Computed values

Crystal; Space group; System; Functional; Result; expt.
PbO (lead(II) oxide); Cmcm; -; PBE; formation energy -1.04 eV/atom; PbO (phase not stated): formation enthalpy = -52.5 kcal/mol (298 K)
CaY2Te4; P-3m1; no spin; r2SCAN+rVV10; formation energy -1.70 eV/atom; -
intermetallic TiNiAl; P63/mmc; -; r²SCAN; formation energy -0.50 eV/atom; -
zinc-blende iron mononitride; F-43m; -; PBEsol; magnetic moment 0.00 μB/atom; -